Formula & Space group & Case & Theory & Remark & Formation energy [eV] \\
\hline
BaPd2GeAs & I4/mmm & neutral Ge-on-As antisite, 30-atom cell, from the pure elements & r2SCAN-L & doubtful: it includes the strain energy of another functional's geometry & 0.49 \\